{"formula": "Ag₂B₃AsS₈", "sg": "P-4", "xc": "DFT-r2SCAN", "density ρ [g/cm^3]": 3.77, "atomization energy per atom [eV per atom]": 3.87}
{"formula": "MoSCl", "sg": "F-43m", "xc": "r2SCAN+rVV10", "density ρ [g/cm^3]": 4.76, "energy relative to the most stable decomposition products [meV/atom]": -40, "atomization energy per atom [eV per atom]": 4.60}
{"formula": "TiNbIn₂", "sg": "P4/mmm", "xc": "DFT-r2SCAN", "density ρ [g/cm^3]": 8.05, "atomization energy per atom [eV per atom]": 4.15, "Fermi-level density of states [per eV per atom]": 0.50}
{"formula": "pilsenite (Bi4Te3)", "sg": "R-3m", "experiment": "density = 8.45 g/cm³ (pilsenite)", "xc": "DFT-PBE", "density ρ [g/cm^3]": 8.09, "energy relative to the most stable decomposition products [meV/atom]": -8, "atomization energy per atom [eV per atom]": 2.66, "Fermi-level density of states [per eV per atom]": 0.03}
{"formula": "RbCrCl3", "sg": "Pm-3m", "xc": "DFT-PBE", "density ρ [g/cm^3]": 3.22, "energy relative to the most stable decomposition products [meV/atom]": 60, "atomization energy per atom [eV per atom]": 3.26, "Fermi-level density of states [per eV per atom]": 0.18}
{"formula": "Ta₄W₃C₄", "sg": "I4/mmm", "xc": "DFT-PBE", "density ρ [g/cm^3]": 15.77, "energy relative to the most stable decomposition products [meV/atom]": 19, "atomization energy per atom [eV per atom]": 8.53, "Fermi-level density of states [per eV per atom]": 0.25}
{"formula": "CaThF6", "sg": "P-6m2", "xc": "DFT-r2SCAN", "density ρ [g/cm^3]": 6.20, "atomization energy per atom [eV per atom]": 5.95}
{"formula": "SiBrF3", "sg": "R3m", "xc": "rev-vdW-DF2", "density ρ [g/cm^3]": 2.38, "energy relative to the most stable decomposition products [meV/atom]": 37}
{"formula": "SrHgO2", "sg": "R-3m", "xc": "DFT-r2SCAN", "density ρ [g/cm^3]": 6.58, "energy relative to the most stable decomposition products [meV/atom]": -161, "atomization energy per atom [eV per atom]": 3.84}
{"formula": "KLuS2", "sg": "R-3m", "xc": "r2SCAN+rVV10", "density ρ [g/cm^3]": 4.74, "energy relative to the most stable decomposition products [meV/atom]": -198, "atomization energy per atom [eV per atom]": 5.06}
{"formula": "MnTcO3", "sg": "R-3", "xc": "r2SCAN+U+rVV10", "density ρ [g/cm^3]": 5.95}
{"formula": "CsCaSbSe4", "sg": "P21", "xc": "r2SCAN+rVV10", "density ρ [g/cm^3]": 4.35, "energy relative to the most stable decomposition products [meV/atom]": 51, "atomization energy per atom [eV per atom]": 3.48}
{"formula": "KLuSe₂", "sg": "R-3m", "xc": "DFT-r2SCAN", "density ρ [g/cm^3]": 5.54, "atomization energy per atom [eV per atom]": 4.54}
{"formula": "VW(BO₃)₂", "sg": "R-3", "xc": "r2SCAN+U", "density ρ [g/cm^3]": 6.09, "energy relative to the most stable decomposition products [meV/atom]": 13}
{"formula": "Mo₃Pt", "sg": "P6₃/mmc", "xc": "DFT-r2SCAN", "density ρ [g/cm^3]": 12.90, "energy relative to the most stable decomposition products [meV/atom]": 125, "atomization energy per atom [eV per atom]": 5.69, "Fermi-level density of states [per eV per atom]": 0.96}
{"formula": "W₄MoRe₃", "sg": "P-4m2", "xc": "DFT-PBE", "density ρ [g/cm^3]": 18.25, "energy relative to the most stable decomposition products [meV/atom]": 48, "atomization energy per atom [eV per atom]": 7.88, "Fermi-level density of states [per eV per atom]": 0.93}
{"formula": "RbPaS₃", "sg": "Cmcm", "xc": "DFT-r2SCAN", "density ρ [g/cm^3]": 4.76, "energy relative to the most stable decomposition products [meV/atom]": 9, "atomization energy per atom [eV per atom]": 4.98}
{"formula": "BN", "sg": "P63/mmc", "experiment": "density = 2.25 g/cm³ (hexagonal, theoretical), cohesive energy = 6.6 eV per atom (hexagonal)", "xc": "r2SCAN+rVV10", "density ρ [g/cm^3]": 2.17, "energy relative to the most stable decomposition products [meV/atom]": 14, "atomization energy per atom [eV per atom]": 6.94}
{"formula": "Na₃LaI₃Br₃", "sg": "R3", "xc": "r2SCAN+rVV10", "density ρ [g/cm^3]": 3.89, "energy relative to the most stable decomposition products [meV/atom]": 60, "atomization energy per atom [eV per atom]": 3.39}
{"formula": "ArKTeF₇", "sg": "Cmcm", "xc": "DFT-r2SCAN", "density ρ [g/cm^3]": 2.83, "atomization energy per atom [eV per atom]": 3.04}
{"formula": "Ni₂MnF₆", "sg": "P4₂/mnm", "xc": "PBE+U", "density ρ [g/cm^3]": 4.22}
{"formula": "ordered K₀.₅Na₀.₅NiO₂", "sg": "C2/m", "xc": "r2SCAN+U", "density ρ [g/cm^3]": 4.69}
{"formula": "Co₂PdF₆", "sg": "P4₂/mnm", "xc": "r2SCAN+U", "density ρ [g/cm^3]": 5.00, "energy relative to the most stable decomposition products [meV/atom]": 11}
{"formula": "CsK₂Pd₂H₃", "sg": "I4/mmm", "xc": "DFT-r2SCAN", "density ρ [g/cm^3]": 3.96, "energy relative to the most stable decomposition products [meV/atom]": 61, "atomization energy per atom [eV per atom]": 2.45}